DFT results

[MS-B86bl] tetragonal AuMn2Ge (space group P4/mmm): density of states within about 0.2 eV of the Fermi level = 0.570 states/eV per atom, mean Fermi velocity = 4.317 10⁵ m/s, spin polarisation near the Fermi level = -43.15 %, largest spin moment on one atom = 3.955 μB
[DFT (LDA)] rhombohedral Cu4CaAs2 (space group R-3m): density of states within about 0.2 eV of the Fermi level = 0.219 states/eV per atom